Simulation summary

Cl–H bond scission in adsorbed HCl on Rh(111) with a Cl precoverage of 4.0 × 10^14 cm⁻² (supercell area of 1.01 nm²) was studied in harmonic transition-state theory on optB88-vdW//rev-vdW-DF2 (remark: the same calculation in rev-vdW-DF2 missed its lab check on clean surfaces' barriers; the saddle is mainly another motion than the bond's breaking), where its log10 of the reverse reaction rate per site in s⁻¹ at unit coverages and 300 °C equals 5.8.
A surface O atom (bonded to Si, and to Hf of the adsorbate; 0.5 Å below the adsorbate-free surface's top heavy atom; one of 2 alike) beside the adsorbed product of the step O-H* + O-HfBr3* → (O)2HfBr2* + HBr (earlier: HfBr4 binds at O-H and loses Br as HBr) on a-SiO$_{2}$ with OH coverage of 4.1 nm⁻² (at a coverage of 0.69/nm²) was studied in r2SCAN ΔSCF on r2SCAN+rVV10 geometries (remark: its lab check passed, but had no case like this; one small patch, and a learned potential made the glass; the surface is metastable, as it has a lower form; the product may have lower forms), where its O 1s BE (vs. E$_{vac}$ of the adsorbate-free surface, one-point calibration to experiment) equals 537.54 eV, its O 1s binding energy shift relative to the substrate peak equals -0.66 eV, its initial-state contribution to the O 1s core-level shift relative to the substrate peak equals -0.13 eV and its relaxation contribution to the O 1s chemical shift with respect to the substrate peak equals -0.53 eV.
Within DFT-HSE06, F on O's site next to interstitial H in monoclinic HfO2 (P21/c) (on the O site with 3 Hf neighbours at a mean 2.08 Å, net spin 0 μB at charge +2 and 1 μB at charge +1) (remark: one charge is never the lowest (negative U); the pair isn't bound at some charges; from an extrapolated curve; such values missed their lab check) is found to have a lattice relaxation energy in charge state +1, starting from the relaxed structure of charge state +2 of 0.91 eV and a Huang–Rhys factor S for relaxation in charge state +1 from the geometry of charge state +2 of 25.
Within PBEsol ΔSCF on r2SCAN+rVV10 geometries, a surface Al atom (bonded to 7 Al, and to Si of the adsorbate; 0.3 Å above the adsorbate-free surface's top heavy atom) beside the adsorbed product of the step SiMe3(NMe2) → SiMe3* + NMe2* on bare (111)-oriented aluminum surface (at a coverage of 0.91/nm²) (remark: its lab check passed, but had no case like this; the product may have lower forms) is found to have an Al 2p3/2 core-level binding energy relative to E$_{F}$ (calibrated against one experimental peak) of 72.52 eV and an Al 2p3/2 binding energy shift relative to the substrate peak of -0.12 eV.
Within RPBE//rev-vdW-DF2, the bimolecular surface reaction of RuCl₂(CO)₃ and Zn(C₂H₅) adsorbates to Zn(C₂H₅)Cl and RuCl(CO)₃ adsorbates on the (0001) face of ruthenium (remark: only an estimate, as no saddle converged; a reactant or product has no intact minimum) is found to have an activation energy E$_{a}$ (reference: reactants adsorbed separately) of 1.22 eV.
gaseous SOBr⁻ (triplet, anion of: bromooxosulfur) was studied in ωB97X-D3(BJ) (remark: a ground state's spin is unsure), where its distance between the sulfur and oxygen atoms equals 1.498 Å, its distance between the sulfur and bromine atoms equals 3.070 Å and its bromine–sulfur–oxygen angle equals 180 °.
polar Pca2₁ ZrO$_{2}$ containing Er on 6.25% of cation sites together with compensating O-site vacancies on 1.56% of O sites (0 GPa, Zr$_{30}$Er$_{2}$O$_{63}$ quasirandom supercell, single configuration, single domain, 1-axis on the long axis, 3-axis on the polarization vector as defined from cubic fluorite) was studied in DFT-HSE06 (remark: not checked against measurements), where its stiffness coefficient C11 equals 336 GPa, its stiffness coefficient C22 equals 388 GPa, its stiffness coefficient C33 equals 388 GPa, its stiffness coefficient C23 equals 129 GPa, its stiffness coefficient C13 equals 102 GPa and its stiffness coefficient C12 equals 133 GPa.
Within rev-vdW-DF2, MoOI4 adsorbed on Si-terminated Mo5Si3(110) (remark: this method missed its lab check; some starts fell apart, so it may be short-lived) is found to have an adsorption energy E$_{ads}$ (negative = bound) of -4.58 eV and a formation energy taking Mo(s), HI(g), H$_{2}$O(g) and H$_{2}$(g) as the reference states of -5.55 eV.
Within r2SCAN on r2SCAN+rVV10 geometries, a surface Ti atom (bonded to 5 N, and to Si of the adsorbate; 0.1 Å below the adsorbate-free surface's top heavy atom) beside reacted SiHCl3 (split into Cl2HSi (on Ti) and Cl (on Ti)) on clean (100) surface of TiN (at a coverage of 0.86/nm²) (remark: other products may be lower) is found to have a ground-state Bader charge of Ti of 1.80 e and a Bader atomic charge q(Ti) in the core-hole final state, hole charge counted of 1.42 e.
The reaction Si-O + HBr → Si-Br + H-O of one molecule with one Si-O bond in amorphous organosilica (SiCOH) with a quarter of its siloxane linkages replaced by Si-CH$_{2}$-Si (represented by Si$_{32}$C$_{16}$O$_{48}$H$_{32}$) (single typical site: bond length 1.62 Å, Si under attack with 4 O neighbors, departing O with 2 Si neighbors and a bond angle of 144°) was studied in r2SCAN+rVV10 (remark: this method missed its lab check on reaction energies; the glass is a bond-switching model; the attacked bond doesn't fully break), where its E(product) − E(empty glass) − E(free molecule) equals 0.86 eV.
Within r2SCAN on r2SCAN+rVV10 geometries, a surface Co atom (bonded to 9 Co, and to S of the adsorbate; 0.1 Å above the adsorbate-free surface's top heavy atom; one of 2 alike) beside intact adsorbed EtSH on bare (0001)-oriented cobalt surface (at a coverage of 1.19/nm²) (remark: at best metastable, as a reacted form is lower) is found to have a ground-state Bader charge of Co of 0.03 e, a Bader atomic charge q(Co) in the core-hole final state, hole charge counted of -0.05 e, a Co atomic spin moment (ground state) of 1.63 μ_B and a local spin moment m$_{s}$(Co) with the core hole present of 0.42 μ_B.
an epitaxial Nb film lattice-matched in plane to bare W-terminated WC(0001) was studied in r2SCAN+rVV10, where its smaller principal misfit strain relative to its own bcc (110) plane (tensile positive) equals -11.7 %, its most tensile principal misfit strain, measured from its own bcc (110) (compression negative) equals 8.1 % and its ε$_{∥}$ relative to fcc (111) at the same atomic volume (+ tensile, − compressive) equals -0.9 %.
SiCl$_{4}$ on mono-Br-terminated Si(100)-(2×1), both dimer atoms carrying one Br each (adsorbed as the whole molecule, 0.85 per square nanometre) was studied in r2SCAN+rVV10, where its min. nonbonded d(Cl···Br), Cl in adsorbate, Br in surface equals 3.69 Å and its largest Si-Cl bond length change upon adsorption equals 0.004 Å.
Within TASK on r2SCAN geometries, the 4H polytype of SiC (P6₃mc) with tin substituted for 2.78% of its silicon atoms (1.3×10²¹ dopants per cm³) (r2SCAN cell dimensions of the dopant-free crystal, periodic neutral dopants, h site 4-fold coordinated by C, local point group 3m, spin-orbit effects excluded) (remark: not checked against measurements; another form is close in energy, and other methods may prefer it) is found to have an rms electron–defect scattering matrix element of the dopant multiplied by supercell volume Ω, for q = 0.79 Å⁻¹ at 0.40 eV from the conduction band edge of 8 eV Å³.
An In atom (bonded to 5 O; to 6 O without the defect; 2.63 Å from the defect) at an O vacancy (charge +2; the missing O was bonded to 3 In and 1 Zn; nearest metals In at 2.5 Å, In at 2.5 Å, In at 2.6 Å, Zn at 2.7 Å and In at 3.3 Å) in a-In–Ga–Zn–O with cation ratio In:Ga:Zn = 10:1:1 was studied in HSE06 on r2SCAN geometries (remark: such values missed their lab check, which had only other elements; a learned potential made the glass), where its nuclear quadrupole interaction constant C_Q(¹¹⁵In) equals 279 MHz.
An In atom (bonded to 6 O; 3.58 Å from the defect) at an O vacancy (charge 0; the missing O was bonded to 2 In and 2 Zn; nearest metals In at 1.5 Å, Zn at 1.9 Å, In at 2.6 Å, Zn at 3.0 Å and Zn at 3.0 Å) in amorphous In-Zn-O with In:Zn = 1:2 was studied in LAK on r2SCAN geometries (remark: such values missed their lab check, which had only other elements; a learned potential made the glass), where its nuclear quadrupole interaction constant C_Q(¹¹⁵In) equals 119 MHz.